First-principles data

Q: What does r2SCAN give for an O atom (bonded to 4 In at 2.15 to 2.51 Å) in amorphous In-Zn oxide (In:Zn = 2:1) (defect-free, quenched sample 6) (remark: such values missed their lab check; a learned potential made the glass)?
A: The ¹⁷O quadrupole coupling constant (C_Q) is 2.45 MHz and the ηQ is 0.20.

Task: estimate the r²SCAN+rVV10 result for polar orthorhombic (Pca21) HfO2 with Al on 12.5% of the cation sites and W on 6.25% of the cation sites (stress-free, one quasi-random Hf26Al4W2O64 cell, single domain, axis 1 the long one and 3 along the polarization as counted from fluorite) (remark: not checked against measurements).
Answer: piezoelectric modulus d33 -3.3 pm/V, piezoelectric modulus d31 -14.6 pm/V, piezoelectric modulus d32 -2.3 pm/V, piezoelectric modulus d15 -13.4 pm/V, piezoelectric modulus d24 6.4 pm/V and d33,f (clamped film, along c) -5.85 pm/V

Q: What does PBE0-D3(BJ)/SMD//B3LYP-D4 give for Ge–Si bond oxidation by aqueous H2O2/HCl in the Ge(SiH3)3-SiH3 cluster model of SiGe (one-step oxidation mechanism, with 3 additional explicit waters, etchant as a preformed complex at 1 M) (remark: this method missed its lab check)?
A: The relative Gibbs energy of the pre-reactive complex (25 °C, separated reactants as zero) is 33.3 kJ/mol, the Gibbs energy of the transition state relative to the separated reactants (Ge-O forms, Si-O forms, Ge-Si breaks, O-O breaks and H transfer, 25 °C) is 121.1 kJ/mol and the ΔG of the product complex vs. separated reactants (25 °C) is -384.5 kJ/mol.

Task: estimate the RPBE result for solute Ta at the coherent Rh(111)/Ru(0001) heterointerface (areal solute density 1/0.75 nm⁻², commensurate 1:1 surface cells, θ = 0°, ε(Ru) = -0.6%, -0.6%) (remark: not checked against measurements; an idealized interface, with no sites tried inside the Ru).
Answer: solute binding energy at the most stable site relative to a substitutional site in bulk Rh, negative if bound 0.14 eV

Task: estimate the PBEsol result for diffusion of the Si vacancy along the (211) twin boundary in C11b MoSi2 (remark: not checked against measurements).
Answer: energy of the defect at the boundary minus that of the same defect in bulk MoSi2 -0.86 eV

Task: estimate the r2SCAN result for a periodically ordered alloy containing 1 Ga_W per 16 W lattice sites in tungsten (Im-3m, #229) (W15Ga (Pm-3m), neutral cell, [100] uniaxial tension with lateral and shear stresses relaxed).
Answer: strain perpendicular to both the pulling direction and [010] at 1% axial extension -0.3 %, strain perpendicular to both the pulling direction and [010] at 2.5% axial extension -0.7 %, strain perpendicular to both the pulling direction and [010] at 5% axial extension -1.4 %, strain perpendicular to both the pulling direction and [010] at 7.5% axial extension -2.2 %, strain perpendicular to both the pulling direction and [010] at 10% axial extension -3.0 % and strain perpendicular to both the pulling direction and [010] at 12.5% axial extension -3.9 %

Q: What does RPBE on r²SCAN geometries give for Ga on Ta's site in amorphous Ta50N32O18 (mean over sites) (remark: not checked against measurements; a learned potential made the glass; other atoms move most in some hops; some hops don't start from their lowest state; some hops end in hardly any well; sites were chosen for an easy hop of the host's atom)?
A: The vacancy exchange barrier with a neighboring Ta vacancy is 0.60 eV.

Task: estimate the r2SCAN result for the recoil ejection of O from the surface of clean MgO(100) after replacing O with 2 F at 11.4 nm⁻² (momentum imparted along the outward normal to O lying 2.09 Å below the uppermost atom and held to the surface by 4 O-Mg bonds, 1.41 nm² surface cell at 0 K) (remark: not checked against measurements).
Answer: neutral O removal energy at frozen geometry 9.77 eV

Q: What does r2SCAN give for the oxygen self-interstitial adjacent to titanium incorporated on the indium sublattice in bixbyite indium oxide (Ia-3, #206) (charge +2, C1 symmetry, atom: the defect's O, with 1 O, 1 Ti and 1 In as neighbours) (remark: further local modes may be missing)?
A: The largest wavenumber from the one-atom partial Hessian (rest of the lattice frozen) is 778 cm^-1, the ν̃_E (intermediate-stiffness axis, all other atoms fixed) is 405 cm^-1 and the lowest principal Einstein frequency of the atom with the rest of the lattice held fixed is 242 cm^-1.

Task: estimate the HSE06 on r²SCAN geometries result for a Ga atom (bonded to 4 O; 3.94 Å from the defect) at an O vacancy holding one H (charge +1; as H on metal; the missing O was bonded to 3 Ga; nearest metals Ga at 1.6 Å, Ga at 2.0 Å, Ga at 3.0 Å, Ga at 3.1 Å and Zn at 3.3 Å) in amorphous GaZnO_x (Ga/Zn = 5/1) (remark: such values missed their lab check; a learned potential made the glass; includes a lasting rearrangement of the glass).
Answer: C_Q(⁷¹Ga) -11.2 MHz

Q: What does r²SCAN+rVV10 give for the ligand transfer F* + CCl4 → Cl* + CFCl3, which hands Cl to a top Al atom (originally bonded to 5 F) on fivefold-coordinated site on the α-AlF3 (01-12) surface (in-plane supercell area: 1.92 nm2) (remark: not checked against measurements; the ligand ends on another atom)?
A: The reaction energy from the separated reactants to the separated products is 0.09 eV and the E_des of the gaseous product is 0.30 eV.

Q: What does LAK on r²SCAN geometries give for an O atom (bonded to 3 In and 1 Zn; 3.89 Å from the defect) at interstitial H (charge -1; as H on metal; nearest metals Zn at 1.7 Å, In at 1.8 Å, In at 2.8 Å, In at 2.8 Å and Ga at 3.4 Å) in amorphous In-Ga-Zn oxide (In:Ga:Zn = 3:1:2) (remark: such values missed their lab check; a learned potential made the glass; usually not the lowest form at this charge)?
A: The ¹⁷O quadrupole coupling constant (C_Q) is -2.06 MHz.